Task: estimate the r2SCAN with HSE06 band edges result for the Zr vacancy (V_{Zr}) in CaY2ZrO6 (R3, no. 146).
Answer: unpaired-electron count n_unp at a net charge of +4 0.00, unpaired-electron count n_unp at a net charge of +3 1, unpaired-electron count n_unp at a net charge of +2 0.00, unpaired-electron count n_unp at a net charge of 0 0.00, unpaired-electron count n_unp at a net charge of -1 1 and unpaired-electron count n_unp at a net charge of -2 0.00

Q: What does DFT-r2SCAN give for TlCu4S3 (101) (P4/mmm, no. 123) (outermost layer half a plane of Tl, subsurface Cu)?
A: The electron work function is 4.61 eV.

Q: What does DFT-r2SCAN give for Nb2P5 (101) (Pnma, no. 62) (outermost layer half a plane of P, subsurface Nb and, on the other side, outermost layer P, subsurface half a plane of P and P)?
A: The surface energy γ̄ (mean of top and bottom surfaces) is 1.22 J/m² and the mean tensile surface stress τ (in-plane average) is 1.4 N/m.

Task: estimate the r2SCAN+rVV10 with HSE06 band edges result for substitutional Cr on the Al site (Cr_{Al}) in Ba2CaAl2As4 (C2/m, no. 12).
Answer: (+1/0) level relative to the valence band maximum 0.11 eV, (+1/0) level's depth below the conduction band minimum 0.73 eV, (0/-1) level relative to the valence band maximum 0.47 eV and (0/-1) level's depth below the conduction band minimum 0.37 eV